DFT results

LAK on r2SCAN geometries gives an O atom (neighbours Ga at 1.86 Å (which has 4 O), Ga at 1.94 Å (5 O), Ga at 2.13 Å (5 O), Zn at 2.17 Å (5 O); 3.79 Å from the defect) at an O vacancy holding one H (charge +1; as H on metal; the missing O was bonded to 1 In, 1 Ga and 2 Zn; nearest metals In at 1.9 Å, Zn at 2.0 Å, Zn at 2.1 Å, Ga at 2.2 Å and Ga at 3.6 Å) in a-InGaZnO (In:Ga:Zn = 2:1:1) (remark: such values missed their lab check; a learned potential made the glass) an electric quadrupole coupling constant C_Q of the O-17 nucleus of 3.44 MHz and an electric field gradient asymmetry parameter of 0.34.
DFT (r2SCAN) gives an O atom (bonded to 1 In, 2 Ga and 1 Zn at 1.88 to 2.10 Å) in a-InGaZnO (In:Ga:Zn = 2:2:1) (pristine structure from quench run 7) (remark: such values missed their lab check; a learned potential made the glass) an electric quadrupole coupling constant C_Q of the O-17 nucleus of 3.96 MHz and an electric field gradient asymmetry parameter of 0.79.
HSE06 on r2SCAN geometries gives an O atom (bonded to 2 In, 1 Ga and 1 Zn; 3.80 Å from the defect) at an O vacancy holding two H (charge 0; as two H on metals; the missing O was bonded to 1 In, 1 Ga and 1 Zn; nearest metals Ga at 1.8 Å, Zn at 2.2 Å, In at 2.3 Å, Zn at 2.8 Å and Ga at 3.6 Å) in amorphous InGaZnO4 (remark: such values missed their lab check; a learned potential made the glass; includes a lasting rearrangement of the glass) an electric quadrupole coupling constant C_Q of the O-17 nucleus of -3.47 MHz.
HSE06 on r2SCAN geometries predicts that an O atom (bonded to 2 In and 2 Ga; to 2 In and 1 Ga without the defect; 2.96 Å from the defect) at interstitial H (charge -1; as a hydroxyl; nearest metals Ga at 2.3 Å, Ga at 2.5 Å, In at 2.7 Å, Ga at 2.9 Å and In at 3.1 Å) in amorphous ternary oxide containing indium and gallium in a mole ratio of 1 to 2 (remark: such values missed their lab check; a learned potential made the glass; metals trap two of the electrons, and in HSE06 such forms are almost never as stable as charge +1) has an electric quadrupole coupling constant C_Q of the O-17 nucleus of 3.46 MHz.
LAK on r2SCAN geometries predicts that an O atom (bonded to 1 Ga and 2 Zn; 3.07 Å from the defect) at an O vacancy (charge 0; the missing O was bonded to 2 Ga and 1 Zn; nearest metals Ga at 1.5 Å, Ga at 1.7 Å, Zn at 2.2 Å, Ga at 3.2 Å and Ga at 3.3 Å) in amorphous ternary oxide containing gallium and zinc in a mole ratio of 2 to 1 (remark: such values missed their lab check; a learned potential made the glass) has an electric quadrupole coupling constant C_Q of the O-17 nucleus of 4.80 MHz.
DFT (r2SCAN) gives an O atom (bonded to 2 In and 2 Zn; 2.50 Å from the defect) at interstitial H (charge -1; as H on metal; nearest metals Zn at 1.8 Å, In at 1.9 Å, Zn at 2.9 Å, Ga at 3.0 Å and Zn at 3.2 Å) in a-InGaZnO (In:Ga:Zn = 1:1:2) (remark: such values missed their lab check; a learned potential made the glass; usually not the lowest form at this charge) an electric quadrupole coupling constant C_Q of the O-17 nucleus of 2.92 MHz and an electric field gradient asymmetry parameter of 0.85.
DFT (r2SCAN) predicts that an O atom (bonded to 2 In and 1 Ga at 1.85 to 2.12 Å) in a-InGaZnO (In:Ga:Zn = 3:1:2) (pristine structure from quench run 1) (remark: such values missed their lab check; a learned potential made the glass) has an electric quadrupole coupling constant C_Q of the O-17 nucleus of 5.05 MHz and an electric field gradient asymmetry parameter of 0.32.
DFT (r2SCAN) predicts that an O atom (bonded to 3 In and 1 Ga at 1.87 to 2.43 Å) in amorphous In-Ga-Zn oxide (In:Ga:Zn = 10:1:1) (defect-free, quenched sample 2) (remark: such values missed their lab check; a learned potential made the glass) has an electric quadrupole coupling constant C_Q of the O-17 nucleus of 4.05 MHz and an electric field gradient asymmetry parameter of 0.14.
DFT (r2SCAN) predicts that an O atom (bonded to 1 In, 2 Ga and 1 Zn; 3.39 Å from the defect) at an O vacancy holding one H (charge -1; as H on metal; the missing O was bonded to 2 In and 1 Ga; nearest metals In at 1.9 Å, In at 2.1 Å, Ga at 2.9 Å, In at 3.1 Å and Ga at 3.2 Å) in a-InGaZnO (In:Ga:Zn = 4:2:3) (remark: such values missed their lab check; a learned potential made the glass; it may ionize in a larger cell; metals trap two of the electrons, and in HSE06 such forms are almost never as stable as charge +1; includes a lasting rearrangement of the glass) has an electric quadrupole coupling constant C_Q of the O-17 nucleus of 1.82 MHz and an electric field gradient asymmetry parameter of 0.77.
HSE06 on r2SCAN geometries predicts that an O atom (bonded to 3 Ga at 1.83 to 1.98 Å) in amorphous-phase Ga$_{2}$O$_{3}$ (pristine structure from quench run 2) (remark: such values missed their lab check; a learned potential made the glass) has an electric quadrupole coupling constant C_Q of the O-17 nucleus of 5.27 MHz.
HSE06 on r2SCAN geometries predicts that an O atom (bonded to 4 In; 3.69 Å from the defect) at an O vacancy (charge 0; the missing O was bonded to 2 In and 2 Ga; nearest metals In at 2.1 Å, In at 2.1 Å, Ga at 2.1 Å, Ga at 2.4 Å and In at 3.5 Å) in amorphous In-Ga-Zn oxide (In:Ga:Zn = 3:2:1) (remark: such values missed their lab check; a learned potential made the glass) has an electric quadrupole coupling constant C_Q of the O-17 nucleus of 2.76 MHz.
DFT (r2SCAN) predicts that an O atom (bonded to 1 In and 2 Ga; 3.38 Å from the defect) at interstitial H (charge +1; as a hydroxyl; nearest metals In at 2.5 Å, Ga at 2.5 Å, In at 2.6 Å, Ga at 3.0 Å and Ga at 3.0 Å) in amorphous In-Ga-Zn oxide (In:Ga:Zn = 1:2:1) (remark: such values missed their lab check; a learned potential made the glass; includes a lasting rearrangement of the glass) has an electric quadrupole coupling constant C_Q of the O-17 nucleus of 6.51 MHz and an electric field gradient asymmetry parameter of 0.55.
HSE06 on r2SCAN geometries predicts that an O atom (bonded to 1 In and 3 Zn; 3.47 Å from the defect) at an O vacancy (charge 0; the missing O was bonded to 1 In and 3 Zn; nearest metals Zn at 1.7 Å, In at 1.9 Å, Zn at 2.1 Å, Zn at 2.4 Å and Zn at 3.2 Å) in amorphous In-Zn oxide (In:Zn = 1:3) (remark: such values missed their lab check; a learned potential made the glass; it may ionize in a larger cell) has an electric quadrupole coupling constant C_Q of the O-17 nucleus of -2.81 MHz.
LAK on r2SCAN geometries predicts that an O atom (bonded to 2 Ga and 1 Zn; to 3 Ga and 1 Zn without the defect; 3.11 Å from the defect) at an O vacancy holding one H (charge +1; as H on metal; the missing O was bonded to 2 In, 1 Ga and 1 Zn; nearest metals In at 2.1 Å, In at 2.2 Å, Ga at 2.2 Å, Zn at 2.6 Å and Zn at 3.6 Å) in a-InGaZnO (In:Ga:Zn = 1:3:2) (remark: such values missed their lab check; a learned potential made the glass) has an electric quadrupole coupling constant C_Q of the O-17 nucleus of -3.95 MHz.
LAK on r2SCAN geometries gives an O atom (bonded to 2 In and 1 Ga; 2.92 Å from the defect) at an O vacancy holding one H (charge -1; as H on metal; the missing O was bonded to 3 In; nearest metals In at 1.7 Å, In at 1.9 Å, In at 2.4 Å, Ga at 3.4 Å and In at 3.4 Å) in amorphous ternary oxide containing indium and gallium in a mole ratio of 1 to 1 (remark: such values missed their lab check; a learned potential made the glass; metals trap two of the electrons, and in HSE06 such forms are almost never as stable as charge +1; the sign means little, as η is near 1) an electric quadrupole coupling constant C_Q of the O-17 nucleus of -4.82 MHz.
DFT (r2SCAN) predicts that an O atom (bonded to 2 In, 1 Ga and 1 Zn; 3.22 Å from the defect) at interstitial H (charge -1; as H on metal; nearest metals In at 1.7 Å, In at 2.1 Å, In at 3.1 Å, Ga at 3.2 Å and Ga at 3.4 Å) in amorphous In-Ga-Zn oxide (In:Ga:Zn = 4:1:1) (remark: such values missed their lab check; a learned potential made the glass; usually not the lowest form at this charge) has an electric quadrupole coupling constant C_Q of the O-17 nucleus of 3.49 MHz and an electric field gradient asymmetry parameter of 0.16.
LAK on r2SCAN geometries predicts that an O atom (bonded to 2 In and 1 Zn; to 3 In and 1 Zn without the defect; 2.79 Å from the defect) at an O vacancy (charge 0; the missing O was bonded to 1 In, 2 Ga and 1 Zn; nearest metals Ga at 1.5 Å, In at 1.9 Å, Zn at 2.0 Å, Ga at 2.4 Å and In at 3.2 Å) in a-InGaZnO (In:Ga:Zn = 2:1:3) (remark: such values missed their lab check; a learned potential made the glass) has an electric quadrupole coupling constant C_Q of the O-17 nucleus of 3.06 MHz.
LAK on r2SCAN geometries predicts that an O atom (bonded to 1 In and 2 Ga; 3.65 Å from the defect) at interstitial H (charge +1; as a hydroxyl; nearest metals Ga at 2.5 Å, In at 2.7 Å, Ga at 2.8 Å, In at 3.1 Å and Ga at 3.2 Å) in a-InGaZnO (In:Ga:Zn = 1:4:1) (remark: such values missed their lab check; a learned potential made the glass) has an electric quadrupole coupling constant C_Q of the O-17 nucleus of 2.26 MHz.
LAK on r2SCAN geometries predicts that an O atom (of a hydroxyl; neighbours In at 2.23 Å (which has 6 O), In at 2.28 Å (6 O), In at 2.29 Å (6 O); H at 0.986 Å; 0.99 Å from the defect) at interstitial H (charge +1; as a hydroxyl; nearest metals In at 2.9 Å, In at 2.9 Å, In at 2.9 Å, In at 3.1 Å and In at 3.1 Å) in amorphous-phase In$_{2}$O$_{3}$ (remark: such values missed their lab check; a learned potential made the glass) has an electric quadrupole coupling constant C_Q of the O-17 nucleus of -5.51 MHz and an electric field gradient asymmetry parameter of 0.25.
HSE06 on r2SCAN geometries predicts that an O atom (bonded to 2 Ga and 1 Zn; 2.70 Å from the defect) at interstitial H (charge -1; as H on metal; nearest metals Ga at 1.6 Å, Ga at 2.5 Å, Ga at 2.8 Å, Ga at 3.0 Å and Ga at 3.3 Å) in amorphous ternary oxide containing gallium and zinc in a mole ratio of 5 to 1 (remark: such values missed their lab check; a learned potential made the glass; usually not the lowest form at this charge) has an electric quadrupole coupling constant C_Q of the O-17 nucleus of 6.51 MHz.
HSE06 on r2SCAN geometries gives an O atom (neighbours Zn at 1.93 Å (which has 4 O), Zn at 1.96 Å (4 O), In at 2.12 Å (5 O); 2.46 Å from the defect) at interstitial H (charge -1; as H on metal; nearest metals Zn at 1.6 Å, Zn at 1.7 Å, Zn at 2.7 Å, Zn at 2.8 Å and In at 2.8 Å) in amorphous ternary oxide containing indium and zinc in a mole ratio of 1 to 5 (remark: such values missed their lab check; a learned potential made the glass; usually not the lowest form at this charge) an electric quadrupole coupling constant C_Q of the O-17 nucleus of 2.42 MHz and an electric field gradient asymmetry parameter of 0.89.
LAK on r2SCAN geometries predicts that an O atom (bonded to 4 In at 2.16 to 2.34 Å) in amorphous ternary oxide containing indium and gallium in a mole ratio of 3 to 1 (pristine structure from quench run 4) (remark: such values missed their lab check; a learned potential made the glass; the sign means little, as η is near 1) has an electric quadrupole coupling constant C_Q of the O-17 nucleus of 1.46 MHz.
HSE06 on r2SCAN geometries predicts that an O atom (bonded to 3 In and 1 Zn; 3.66 Å from the defect) at an O vacancy holding two H (charge +2; as one H on metal and a hydroxyl; the missing O was bonded to 2 In and 1 Zn; nearest metals Zn at 1.9 Å, In at 2.0 Å, In at 2.3 Å, In at 3.2 Å and In at 3.4 Å) in amorphous In-Zn oxide (In:Zn = 1:1) (remark: such values missed their lab check; a learned potential made the glass) has an electric quadrupole coupling constant C_Q of the O-17 nucleus of -1.95 MHz.
HSE06 on r2SCAN geometries predicts that an O atom (bonded to 1 In, 1 Ga and 2 Zn; 3.91 Å from the defect) at an O vacancy holding one H (charge +1; as H on metal; the missing O was bonded to 1 In and 2 Ga; nearest metals Ga at 2.0 Å, In at 2.0 Å, Ga at 2.4 Å, Ga at 3.5 Å and Zn at 3.5 Å) in a-InGaZnO (In:Ga:Zn = 2:3:1) (remark: such values missed their lab check; a learned potential made the glass) has an electric quadrupole coupling constant C_Q of the O-17 nucleus of 2.93 MHz.